Relaxed structures from a DFT study of the reaction Si-CH3 + H2S → Si-SH + CH4 of one molecule with one Si-CH3 bond in porous organosilicate glass (SiCOH) with two methyl groups to three Si (modelled as Si27C18O45H54)

They can include metastable forms, forms that only their symmetry keeps from distorting, and reference structures, such as a clean host or a free molecule. Many lattices were held, and may come from another functional. Learned potentials proposed many of the starting structures, and made any amorphous part.

A cell of the film with the gas or its products, at a minimum along the reaction's path (18 C, 56 H, 45 O, 1 S and 27 Si atoms), relaxed in r2SCAN+rVV10:
147
Lattice="12.8993 0.5674 -0.1927 0.5635 13.8189 0.6323 -0.2116 0.6282 13.1266" pbc="T T T"
H 8.088 2.658 0.135
O 11.858 9.328 0.311
Si 10.757 10.527 0.354
O 0.776 2.831 0.518
H 3.764 0.284 0.63
O 10.07 6.582 0.739
C 7.476 2.056 0.813
O 1.005 12.254 0.832
H 6.471 2.484 0.855
Si 8.035 14.121 0.909
O 6.974 10.637 1.167
O 9.502 13.455 1.162
O 1.823 5.979 1.371
O 6.928 13.243 1.718
O 0.719 0.54 1.784
H 7.917 2.135 1.812
O 10.846 11.283 1.781
Si 0.434 2.115 1.918
H 4.214 11.706 1.918
O 11.785 2.985 2.123
H 4.19 2.409 2.229
O 12.291 6.58 2.168
Si 10.534 12.82 2.228
O 11.916 13.647 2.219
Si 10.667 6.513 2.252
Si 6.629 11.747 2.301
Si 0.632 12.871 2.29
H 0.878 8.738 2.452
Si 0.952 6.318 2.704
H 3.413 0.929 2.83
C 4.868 11.593 2.789
O 10.277 5.051 2.885
H 10.307 8.84 2.938
H 5.18 1.14 3.013
C 4.214 1.647 3.01
O 1.374 2.739 3.082
H 8.873 7.853 3.249
C 1.194 8.052 3.245
H 4.681 10.606 3.225
C 9.967 7.859 3.284
H 2.223 11.325 3.335
Si 11.114 3.768 3.384
H 2.243 8.254 3.482
H 4.595 12.349 3.531
O 7.62 11.492 3.57
C 1.255 11.751 3.606
O 9.901 12.841 3.713
H 7.325 2.932 3.838
H 0.557 10.921 3.758
O 1.431 5.282 3.873
H 4.029 2.123 3.973
H 0.6 8.271 4.139
O 10.14 2.763 4.18
Si 1.045 3.772 4.292
H 10.271 7.739 4.329
O 12.335 4.234 4.374
H 1.37 12.279 4.556
Si 8.578 12.359 4.557
H 12.66 1.095 4.737
C 6.962 2.73 4.848
H 5.878 2.865 4.859
O 7.742 13.689 5.015
H 11.987 13.683 5.043
Si 7.452 1.064 5.459
Si 10.417 1.8 5.48
H 7.401 3.489 5.506
O 1.868 3.375 5.612
H 9.616 10.439 5.666
O 9.044 1.013 5.805
C 12.333 14.42 5.773
C 9.11 11.352 5.995
H 3.921 0.822 6.135
H 8.254 11.066 6.613
H 9.803 11.922 6.621
O 10.733 2.773 6.738
H 12.64 13.894 6.683
O 6.644 0.72 6.83
Si 1.911 2.309 6.842
H 12.168 5.494 6.904
S 3.212 14.226 6.907
O 0.414 2.021 7.356
Si 11.923 3.214 7.74
C 12.016 5.044 7.89
O 2.805 3.002 7.99
H 8.003 3.282 8.114
H 11.09 5.453 8.307
Si 6.586 1.279 8.357
O 5.19 2.081 8.537
H 12.84 5.345 8.544
H 11.706 12.289 8.563
H 8.953 1.909 8.686
C 7.982 2.404 8.768
O 11.607 2.483 9.159
Si 3.802 2.579 9.207
H 10.098 12.241 9.317
C 11.125 12.599 9.438
H 11.106 13.695 9.456
H 4.466 4.887 9.678
H 7.865 2.752 9.8
O 3.126 1.351 10.03
O 7.155 13.798 9.971
C 4.087 4.05 10.274
H 9.406 5.79 10.389
Si 11.921 2.621 10.74
H 3.158 4.371 10.758
O 12.745 4.024 10.932
O 12.144 10.331 10.884
Si 11.88 11.948 10.975
H 4.823 3.836 11.056
H 8.353 7.022 11.1
C 9.031 6.197 11.333
H 3.521 7.329 11.314
H 7.202 9.052 11.278
O -0.003 0.863 11.417
H 9.687 3.383 11.403
H 9.842 1.622 11.542
O 0.405 12.098 11.472
Si 6.851 13.451 11.513
C 10.359 2.575 11.708
O 11.184 8.011 11.688
H 8.448 5.418 11.835
O 5.263 13.359 11.793
O 7.515 12.026 11.86
H 5.674 9.502 12.041
Si 3.914 14.248 11.986
O 1.118 5.534 12.12
Si 12.177 9.227 12.07
O 2.697 13.178 12.128
C 6.734 9.314 12.232
O 10.89 12.186 12.267
Si 0.031 4.384 12.433
Si 10.412 6.765 12.402
C 3.443 7.157 12.391
Si 1.109 13.211 12.402
O 7.496 14.629 12.441
O 0.777 8.129 12.504
O 11.5 5.58 12.649
H 4.079 6.305 12.647
C 3.455 1.5 12.842
H 4.323 2.165 12.79
H 10.54 2.668 12.785
H 2.56 2.125 12.931
Si 1.709 6.85 12.893
H 3.834 8.039 12.906
H 6.82 8.456 12.906
Si 7.528 10.808 12.939
O 9.087 10.502 13.287

A cell of the film after the reaction, with the volatile product taken out (17 C, 52 H, 45 O, 1 S and 27 Si atoms), relaxed in r2SCAN+rVV10:
142
Lattice="12.8993 0.5674 -0.1927 0.5635 13.8189 0.6323 -0.2116 0.6282 13.1266" pbc="T T T"
H 8.062 2.684 0.086
O 11.852 9.325 0.306
Si 10.776 10.547 0.361
O 0.771 2.852 0.556
H 3.792 0.391 0.744
O 10.093 6.618 0.724
C 7.552 2.077 0.84
O 1.004 12.245 0.911
Si 8.098 14.136 0.949
H 6.546 2.48 0.991
O 6.93 10.67 1.124
O 9.571 13.471 1.164
O 1.887 6.003 1.374
O 0.745 0.556 1.82
H 8.107 2.188 1.778
O 10.902 11.295 1.79
O 7.018 13.256 1.794
Si 0.453 2.129 1.959
H 4.242 11.787 1.964
O 12.338 6.587 2.116
O 11.803 2.982 2.174
Si 10.713 6.544 2.228
Si 6.662 11.745 2.31
Si 10.569 12.822 2.254
O 11.941 13.659 2.311
H 0.894 8.759 2.432
Si 0.656 12.885 2.365
Si 0.988 6.339 2.688
C 4.904 11.663 2.828
O 10.312 5.088 2.862
H 10.417 8.872 2.946
O 1.405 2.756 3.116
C 1.2 8.077 3.232
H 8.962 7.918 3.263
C 10.056 7.895 3.281
H 4.687 10.69 3.281
Si 11.126 3.809 3.403
H 2.241 8.291 3.493
H 2.299 11.443 3.478
O 7.67 11.371 3.538
H 4.669 12.44 3.562
H 7.174 2.725 3.746
C 1.287 11.79 3.695
O 9.885 12.821 3.717
H 0.645 10.909 3.792
O 1.449 5.313 3.872
H 0.583 8.288 4.112
H 5.564 2.117 4.163
O 10.111 2.854 4.208
Si 1.062 3.81 4.309
H 10.373 7.75 4.32
O 12.35 4.278 4.386
C 6.547 2.378 4.57
Si 8.628 12.192 4.564
H 1.304 12.307 4.658
H 12.516 1.066 4.787
H 11.813 13.702 5.034
O 7.744 13.414 5.173
H 6.41 3.219 5.259
Si 7.302 0.942 5.44
Si 10.303 1.854 5.493
H 9.852 10.268 5.454
O 1.871 3.441 5.648
O 8.873 1.167 5.782
C 12.162 14.412 5.788
C 9.281 11.097 5.883
S 2.719 0.481 6.199
H 3.984 0.939 6.199
H 8.471 10.68 6.489
H 9.944 11.661 6.547
H 12.427 13.862 6.697
Si 1.89 2.323 6.832
O 10.675 2.764 6.784
O 6.536 0.695 6.855
H 12.11 5.479 6.913
O 0.372 1.979 7.25
Si 11.924 3.18 7.726
C 12.048 5.008 7.899
H 7.937 3.294 8.022
O 2.695 2.98 8.064
Si 6.51 1.309 8.36
H 11.172 5.415 8.415
O 5.115 2.118 8.536
H 12.933 5.286 8.478
H 11.823 12.318 8.591
H 8.88 1.943 8.652
C 7.912 2.447 8.715
O 11.692 2.443 9.158
Si 3.744 2.603 9.25
H 10.197 12.288 9.306
C 11.225 12.635 9.451
H 11.219 13.731 9.472
H 4.374 4.935 9.649
H 7.799 2.841 9.731
O 7.097 13.863 10.014
O 3.129 1.384 10.131
C 4.037 4.102 10.275
H 9.4 5.815 10.38
Si 11.94 2.615 10.748
H 3.121 4.413 10.788
O 12.181 10.344 10.89
H 4.807 3.919 11.032
O 12.768 4.014 10.956
Si 11.936 11.962 10.999
H 8.355 7.048 11.099
H 9.688 3.41 11.315
C 9.033 6.221 11.328
H 3.504 7.321 11.264
H 7.268 9.091 11.252
O -0.023 0.855 11.495
H 9.822 1.65 11.487
O 0.463 12.092 11.543
Si 6.85 13.491 11.557
C 10.341 2.601 11.655
O 11.205 8.017 11.666
H 8.452 5.443 11.832
O 7.526 12.057 11.844
O 5.274 13.402 11.9
H 5.72 9.496 12.002
O 1.123 5.537 12.141
Si 12.192 9.232 12.069
Si 3.931 14.299 12.097
C 6.783 9.333 12.203
C 3.451 7.168 12.346
O 10.918 12.196 12.269
O 2.718 13.23 12.255
Si 10.422 6.781 12.388
Si 0.034 4.386 12.452
O 0.787 8.132 12.519
Si 1.123 13.219 12.488
O 7.527 14.647 12.489
O 11.495 5.582 12.636
H 4.102 6.327 12.603
H 10.489 2.71 12.736
H 3.843 8.063 12.837
C 3.491 1.58 12.937
H 4.367 2.232 12.858
Si 1.731 6.857 12.891
H 6.884 8.474 12.872
Si 7.534 10.841 12.925
H 2.605 2.22 13.005
O 9.087 10.56 13.318

A cell of the film after the reaction, with the volatile product taken out (17 C, 52 H, 45 O, 1 S and 27 Si atoms), relaxed in r2SCAN+rVV10:
142
Lattice="12.8993 0.5674 -0.1927 0.5635 13.8189 0.6323 -0.2116 0.6282 13.1266" pbc="T T T"
H 8.063 2.674 0.107
O 11.857 9.32 0.319
Si 10.777 10.538 0.373
O 0.773 2.844 0.575
O 10.093 6.606 0.734
H 3.786 0.385 0.757
C 7.54 2.065 0.85
O 1.009 12.24 0.932
H 6.532 2.468 0.986
Si 8.092 14.124 0.958
O 6.934 10.656 1.145
O 9.565 13.461 1.18
O 1.88 5.998 1.393
O 0.738 0.553 1.844
H 8.079 2.173 1.797
O 10.904 11.289 1.802
O 7.009 13.246 1.801
Si 0.45 2.126 1.979
H 4.238 11.773 1.969
O 12.332 6.6 2.141
O 11.8 2.99 2.192
Si 10.707 6.55 2.241
Si 6.657 11.737 2.324
Si 10.566 12.814 2.267
O 11.938 13.654 2.321
Si 0.653 12.881 2.384
H 0.91 8.758 2.45
Si 0.986 6.339 2.709
C 4.898 11.651 2.835
O 10.313 5.098 2.889
H 10.384 8.887 2.918
O 1.403 2.752 3.136
H 8.935 7.926 3.232
C 10.028 7.913 3.266
C 1.211 8.075 3.252
H 4.681 10.68 3.29
Si 11.124 3.814 3.423
H 2.254 8.282 3.512
H 2.296 11.443 3.502
O 7.661 11.375 3.558
H 4.658 12.43 3.567
C 1.281 11.785 3.714
O 9.888 12.809 3.733
H 7.171 2.733 3.76
H 0.642 10.9 3.804
O 1.446 5.309 3.891
H 0.596 8.293 4.131
H 5.56 2.162 4.228
O 10.109 2.859 4.227
Si 1.062 3.805 4.33
H 10.332 7.792 4.312
O 12.35 4.275 4.408
C 6.561 2.401 4.604
Si 8.622 12.198 4.58
H 1.29 12.298 4.68
H 12.513 1.065 4.781
H 11.804 13.701 5.048
O 7.748 13.435 5.173
H 6.464 3.247 5.294
Si 7.308 0.952 5.457
Si 10.308 1.858 5.51
H 9.827 10.271 5.49
O 1.872 3.431 5.665
O 8.879 1.171 5.806
C 12.163 14.413 5.794
C 9.258 11.106 5.91
S 2.732 0.468 6.196
H 3.998 0.926 6.199
H 8.441 10.698 6.512
H 9.921 11.669 6.576
H 12.438 13.866 6.702
Si 1.902 2.305 6.842
O 10.692 2.765 6.8
O 6.537 0.69 6.867
H 12.194 5.457 6.941
O 0.389 1.949 7.272
Si 11.946 3.164 7.745
C 12.096 4.988 7.925
H 7.993 3.243 8.024
O 2.715 2.961 8.07
Si 6.52 1.293 8.378
H 11.213 5.412 8.414
O 5.136 2.114 8.566
H 11.837 12.322 8.606
H 8.896 1.885 8.693
C 7.938 2.41 8.732
H 0.071 4.683 8.721
O 11.7 2.429 9.177
Si 3.754 2.591 9.266
H 10.206 12.278 9.311
C 11.231 12.63 9.464
H 11.219 13.726 9.49
H 7.819 2.825 9.739
H 4.37 4.924 9.669
O 7.097 13.84 10.024
O 3.134 1.369 10.141
C 4.032 4.091 10.293
H 9.414 5.798 10.391
Si 11.945 2.605 10.767
H 3.113 4.399 10.802
O 12.182 10.337 10.903
O 12.776 4.002 10.976
Si 11.937 11.955 11.014
H 4.8 3.912 11.054
H 8.368 7.038 11.097
H 9.692 3.403 11.33
C 9.041 6.21 11.334
H 3.513 7.314 11.292
H 7.273 9.066 11.281
O -0.021 0.845 11.515
H 9.824 1.644 11.503
O 0.463 12.082 11.564
Si 6.85 13.474 11.57
C 10.344 2.594 11.671
O 11.207 8.01 11.681
H 8.454 5.435 11.838
O 7.523 12.04 11.861
O 5.275 13.389 11.915
H 5.723 9.48 12.021
Si 12.195 9.225 12.083
Si 3.932 14.286 12.11
O 1.128 5.528 12.159
C 6.785 9.316 12.227
O 10.916 12.188 12.281
O 2.719 13.218 12.269
Si 10.426 6.771 12.4
C 3.455 7.16 12.374
Si 0.04 4.377 12.47
O 0.79 8.125 12.531
Si 1.126 13.209 12.508
O 7.527 14.633 12.497
H 4.104 6.319 12.634
O 11.501 5.574 12.651
H 10.49 2.703 12.752
C 3.488 1.571 12.947
H 4.363 2.225 12.869
Si 1.732 6.85 12.91
H 3.844 8.055 12.867
H 6.88 8.46 12.902
Si 7.535 10.826 12.945
H 2.601 2.21 13.011
O 9.089 10.549 13.333

A cell of the film after the gas was taken out (18 C, 54 H, 45 O and 27 Si atoms), relaxed in r2SCAN+rVV10:
144
Lattice="12.8993 0.5674 -0.1927 0.5635 13.8189 0.6323 -0.2116 0.6282 13.1266" pbc="T T T"
H 8.171 2.765 0.015
Si 7.6 0.401 0.18
O 0.839 2.965 0.444
O 10.165 6.722 0.546
H 3.873 0.48 0.592
C 7.615 2.152 0.731
H 6.608 2.566 0.838
O 1.101 12.341 0.777
O 7.027 10.741 0.995
O 9.632 13.545 1.031
O 1.968 6.132 1.22
O 10.986 11.377 1.634
O 7.074 13.333 1.638
O 0.805 0.661 1.692
H 8.122 2.238 1.697
Si 0.51 2.234 1.839
H 4.317 11.857 1.827
O 12.408 6.696 1.942
O 11.859 3.087 2.05
Si 10.782 6.661 2.052
Si 10.645 12.899 2.108
O 12.013 13.746 2.149
Si 6.74 11.824 2.17
Si 0.729 12.985 2.222
H 0.948 8.872 2.277
Si 1.054 6.454 2.527
O 10.375 5.213 2.698
C 4.983 11.727 2.686
H 10.491 8.998 2.751
O 1.457 2.845 3.01
C 10.124 8.025 3.089
H 9.03 8.051 3.059
C 1.25 8.191 3.079
H 4.769 10.752 3.135
Si 11.182 3.94 3.264
H 2.288 8.411 3.349
O 7.745 11.48 3.409
H 2.4 11.62 3.392
H 4.753 12.5 3.427
H 0.771 10.969 3.589
C 1.356 11.894 3.558
O 9.983 12.888 3.58
H 7.283 2.908 3.665
O 1.516 5.425 3.706
H 0.624 8.396 3.954
H 5.663 2.327 4.092
O 10.165 3.002 4.085
H 10.428 7.888 4.132
Si 1.119 3.935 4.179
O 12.404 4.422 4.241
Si 8.697 12.319 4.427
C 6.66 2.548 4.487
H 1.276 12.376 4.535
H 12.593 1.226 4.596
H 11.889 13.862 4.839
O 7.828 13.581 4.974
H 2.401 0.62 5.061
H 6.557 3.369 5.206
Si 7.395 1.07 5.3
Si 10.387 1.983 5.352
H 9.828 10.384 5.423
O 1.921 3.585 5.52
O 8.971 1.269 5.643
C 12.249 14.557 5.601
C 9.302 11.265 5.802
H 3.896 1.094 5.888
C 2.825 0.918 6.027
H 8.476 10.929 6.436
H 9.997 11.834 6.429
H 12.532 13.991 6.494
O 6.642 0.772 6.71
Si 1.987 2.423 6.671
O 10.768 2.869 6.654
H 12.28 5.567 6.788
O 0.468 2.065 7.117
H 3.277 13.899 7.355
Si 12.029 3.274 7.591
C 12.143 5.102 7.769
O 2.76 3.078 7.937
H 7.986 3.4 7.858
Si 6.589 1.397 8.21
H 11.226 5.509 8.208
O 5.179 2.177 8.378
H 11.921 12.447 8.442
H 8.947 2.076 8.516
C 7.969 2.563 8.564
H 0.081 4.819 8.604
O 11.783 2.538 9.024
Si 3.819 2.688 9.1
H 10.292 12.409 9.148
C 11.319 12.754 9.303
H 11.313 13.849 9.335
H 4.481 5.006 9.522
H 7.841 2.972 9.573
O 7.198 13.955 9.872
O 3.197 1.462 9.976
C 4.148 4.168 10.143
H 9.494 5.89 10.211
Si 12.032 2.702 10.613
H 3.243 4.479 10.675
O 12.257 10.443 10.723
Si 12.019 12.062 10.847
H 4.93 3.969 10.883
H 8.45 7.14 10.903
O -0.033 3.526 11.027
C 9.12 6.312 11.149
H 3.594 7.393 11.106
H 7.345 9.192 11.096
H 9.778 3.491 11.191
H 9.913 1.731 11.339
O 0.068 0.939 11.355
O 0.55 12.176 11.408
Si 6.938 13.59 11.414
C 10.432 2.679 11.521
O 11.289 8.111 11.493
O 7.042 0.93 11.717
H 8.528 5.544 11.658
O 7.608 12.157 11.714
O 5.359 13.5 11.746
H 5.799 9.601 11.847
Si 12.276 9.326 11.898
Si 4.011 14.387 11.945
O 1.21 5.626 12.007
C 6.861 9.431 12.048
O 10.998 12.29 12.115
O 2.807 13.307 12.11
Si 10.502 6.877 12.216
C 3.537 7.26 12.19
Si 0.117 4.48 12.319
O 0.873 8.228 12.339
Si 1.214 13.304 12.35
O 11.573 5.68 12.478
H 4.187 6.425 12.465
H 10.578 2.772 12.603
H 4.423 2.338 12.705
Si 1.815 6.959 12.735
H 3.926 8.165 12.666
H 6.956 8.566 12.711
C 3.559 1.67 12.786
Si 7.619 10.929 12.782
H 2.661 2.293 12.857
O 9.174 10.642 13.159
O 11.729 10.043 13.265
Si 10.649 11.261 13.328

A cell of the film with the gas or its products, at a minimum along the reaction's path (18 C, 56 H, 45 O, 1 S and 27 Si atoms), relaxed in r2SCAN+rVV10:
147
Lattice="13.1147 -0.3886 -0.0922 -0.3884 13.3201 0.3641 -0.1153 0.3827 12.5071" pbc="T T T"
O 9.889 -0.279 -0.019
O 3.158 0.994 0.182
C 10.516 10.361 0.346
H 11.438 9.779 0.447
Si 10.866 12.169 0.453
O 0.847 5.039 0.623
Si 2.071 11.01 0.686
H 11.49 2.842 0.987
Si 8.021 13.056 1.015
O 8.04 1.261 1.078
Si 2.282 5.616 1.123
H 9.833 10.051 1.144
O 1.717 9.568 1.297
H 6.272 3.711 1.542
H 7.929 4.334 1.482
Si 3.169 0.316 1.641
H 3.439 3.528 1.668
O 1.964 7.001 1.895
O 2.51 12.04 1.859
O 11.617 12.522 1.859
C 7.216 3.772 2.092
C 3.143 4.423 2.226
H 6.767 9.39 2.222
O 4.618 0.541 2.303
H 4.505 8.666 2.361
O 8.077 12.137 2.363
Si 7.862 2.094 2.463
Si 2.079 8.498 2.467
O 2.048 1.018 2.567
H 4.046 4.863 2.662
H 2.482 4.102 3.038
H 7.038 4.336 3.013
C 3.758 8.817 3.147
O 9.287 2.161 3.24
H 8.222 9.167 3.207
C 7.206 9.576 3.207
O 12.681 10.528 3.201
Si 11.885 11.936 3.334
Si 5.632 0.225 3.521
O 6.842 1.286 3.457
H 3.862 9.844 3.514
O 0.924 8.658 3.607
Si 7.287 11.375 3.565
O 5.798 12.03 3.712
H 11.245 6.352 3.949
Si 1.288 1.049 3.989
H 3.996 8.132 3.968
H 6.625 9.028 3.953
O 10.513 11.661 4.126
O 0.76 2.54 4.331
O -0.372 13.378 4.3
Si 0.248 9.914 4.363
Si 9.854 1.995 4.757
O 11.33 2.661 4.761
H 9.825 7.016 4.787
O 4.902 0.393 4.944
H 2.652 6.114 4.859
C 10.789 6.515 4.931
O 8.07 11.633 4.976
O 9.989 0.425 5.145
O 2.278 0.586 5.17
O 1.383 10.751 5.159
O 12.248 8.949 5.29
Si 12.822 2.671 5.387
H 10.606 5.532 5.375
Si 9.577 12.133 5.37
H 8.625 3.889 5.738
O 0.055 4.606 5.806
H 3.013 4.679 5.818
Si 3.642 0.182 5.943
C 2.651 5.712 5.878
H 7.758 2.361 5.97
C 8.749 2.827 5.974
Si 11.903 7.519 5.99
O 0.205 7.156 6.377
H 2.359 8.347 6.375
H 3.361 6.285 6.48
H 7.627 9.772 6.466
Si 0.945 5.719 6.57
H 3.921 9.143 6.617
Si 2.055 10.739 6.642
H 12.734 0.583 6.705
O 3.156 11.929 6.709
H 10.266 10.292 6.838
C 12.944 1.637 6.911
C 2.877 9.118 6.949
C 10.126 11.371 6.948
H 9.154 2.753 6.988
H 8.726 8.32 7.145
S 7.413 8.604 7.097
H 3.845 2.27 7.229
H 11.089 11.79 7.257
H 0.832 2.084 7.44
O 11.179 7.857 7.414
C 3.862 1.199 7.455
H 12.236 1.98 7.674
O 0.848 11.044 7.697
H 9.405 11.549 7.752
H 4.818 0.975 7.938
H 2.851 8.82 8.001
H 3.062 0.991 8.174
O 0.984 5.391 8.167
H 4.77 10.155 8.868
H 4.739 7.202 9.036
Si 11.577 7.922 8.999
Si 0.5 10.766 9.25
O 12.525 9.205 9.281
O 12.386 6.568 9.374
H 4.572 11.808 9.461
H 2.654 3.494 9.604
H 4.501 5.534 9.574
Si 0.592 6.042 9.599
H 9.465 8.923 9.743
H 9.407 7.158 9.834
C 4.683 10.764 9.772
C 4.63 6.563 9.92
O -0.11 12.115 9.908
C 10.045 8.031 10.002
O 1.857 10.349 10.009
H 4.048 2.492 10.063
O 1.812 6.965 10.125
H 5.622 10.673 10.325
C 3.209 3.076 10.451
H 5.567 6.62 10.482
O 0.282 4.823 10.601
O 1.407 0.873 10.668
Si 3.263 10.242 10.813
Si 3.21 7.135 10.944
H 3.617 3.906 11.038
H 10.286 8.076 11.068
O 3.417 8.705 11.312
Si 0.036 12.936 11.294
H 6.63 13.381 11.421
Si 2.126 2.061 11.528
O 11.705 13.039 11.727
H 11.04 2.817 11.807
H 9.939 10.493 11.893
Si 0.103 4.299 12.137
O 3.168 11.216 12.124
H 6.903 11.756 12.064
O 0.983 2.937 12.266
O 3.116 6.294 12.332
C 6.656 12.787 12.339
H 10.862 4.493 12.367
O 0.646 11.963 12.439
C 11.464 3.584 12.463
H 5.649 12.787 12.77

A cell of the film with the gas or its products, at a minimum along the reaction's path (18 C, 56 H, 45 O, 1 S and 27 Si atoms), relaxed in r2SCAN+rVV10:
147
Lattice="13.1147 -0.3886 -0.0922 -0.3884 13.3201 0.3641 -0.1153 0.3827 12.5071" pbc="T T T"
O 9.845 -0.015 0.092
C 10.432 10.603 0.305
O 3.106 1.11 0.364
O 0.823 5.31 0.425
H 11.347 10.005 0.384
H 11.428 3.053 0.567
Si 10.796 12.393 0.564
Si 8.343 -0.036 0.716
Si 1.985 11.191 0.878
Si 2.209 5.823 1.107
H 9.72 10.237 1.053
O 8 1.423 1.345
O 1.607 9.735 1.439
H 3.378 3.723 1.552
Si 3.023 0.481 1.841
H 7.834 4.442 1.929
H 6.177 3.815 1.954
O 1.819 7.144 1.952
O 11.49 12.632 2.02
H 11.438 5.262 2.071
H 6.636 9.396 2.115
O 2.386 12.197 2.087
C 2.974 4.532 2.17
O 7.948 12.164 2.266
C 7.122 3.845 2.506
H 4.349 8.827 2.493
O 4.419 0.747 2.593
Si 1.93 8.621 2.58
O 1.831 1.194 2.673
Si 7.771 2.149 2.781
H 12.711 4.283 2.827
H 3.796 4.946 2.762
H 2.246 4.087 2.856
C 11.971 5.066 3.004
H 8.095 9.216 3.105
C 7.072 9.607 3.096
H 12.477 5.978 3.328
C 3.601 8.915 3.288
O 12.538 10.62 3.346
H 6.944 4.356 3.459
Si 7.126 11.407 3.451
Si 11.74 12.027 3.49
O 5.631 12.067 3.547
O 9.173 2.175 3.596
Si 5.512 0.212 3.657
O 6.734 1.264 3.685
O 0.747 8.731 3.695
H 3.695 9.918 3.718
H 11.279 4.716 3.771
H 6.503 9.062 3.853
O 13.002 -0.261 4.011
Si 1.175 1.099 4.149
H 3.849 8.178 4.058
H 1.75 5.985 4.346
H 10.16 6.622 4.346
O 10.363 11.752 4.267
Si 0.041 9.945 4.487
O 0.691 2.551 4.678
O 7.844 11.68 4.882
O 4.875 0.135 5.134
Si 9.714 1.919 5.111
O 11.238 2.458 5.123
O 2.263 0.515 5.179
O 11.966 8.964 5.314
H 2.685 4.953 5.437
C 2.094 5.873 5.377
O 1.147 10.699 5.393
O 9.728 0.335 5.454
Si 9.31 12.076 5.466
H 2.747 6.716 5.615
S 9.705 6.894 5.581
Si 12.714 2.51 5.768
Si 3.548 0.092 6.066
H 8.706 3.885 6.186
O 12.77 6.652 6.196
Si 11.55 7.701 6.234
H 7.634 2.469 6.281
C 8.675 2.803 6.347
O -0.152 4.419 6.345
Si 0.668 5.792 6.527
H 3.371 8.879 6.485
H 9.512 10.046 6.823
H 12.798 0.302 6.887
Si 1.81 10.713 6.874
O 2.93 11.883 6.933
C 9.671 11.115 6.987
C 12.892 1.35 7.192
H 3.726 2.254 7.224
H 1.91 8.287 7.297
C 2.628 9.11 7.256
H 10.708 11.254 7.309
H 9.027 2.605 7.365
C 3.767 1.2 7.515
O 11.264 8.21 7.737
H 0.75 1.859 7.772
H 9.013 11.441 7.8
H 12.123 1.546 7.947
O 0.595 11.039 7.918
H 4.738 1.022 7.988
O 1.204 5.883 8.062
H 3.139 9.14 8.222
H 2.988 1.022 8.265
H 4.633 10.801 8.955
H 4.926 7.397 9.205
Si 11.626 8.056 9.317
O 12.505 6.706 9.495
Si 0.406 10.923 9.52
Si 0.787 6.287 9.567
H 2.914 3.506 9.696
H 4.664 5.761 9.82
O 12.505 9.337 9.783
H 4.59 12.289 9.903
C 4.646 11.199 9.974
C 4.777 6.808 10.116
H 9.542 7.026 10.069
H 9.429 8.794 10.097
O -0.21 12.307 10.092
O 1.948 7.228 10.178
O 1.85 10.65 10.177
H 4.206 2.419 10.251
C 10.087 7.945 10.307
O 0.592 4.929 10.417
H 5.606 10.942 10.429
C 3.399 3.081 10.579
H 5.684 6.893 10.723
O 1.423 1.027 10.786
Si 3.31 7.414 11.046
Si 3.255 10.548 10.982
H 7.007 0.69 11.121
H 3.845 3.9 11.154
H 11.208 2.993 11.369
H 10.309 7.945 11.379
O 3.493 8.994 11.381
O 12.086 0.004 11.547
Si -0.005 13.147 11.46
Si 2.192 2.19 11.636
H 9.886 10.816 11.82
H 6.854 12.291 11.827
Si 0.207 4.5 11.949
H 10.933 4.677 11.865
C 11.531 3.78 12.058
O 1.078 3.17 12.281
C 6.612 13.257 12.28
O 3.164 6.601 12.444
O 3.116 11.43 12.351
O 0.584 12.164 12.608
H 5.595 13.195 12.683
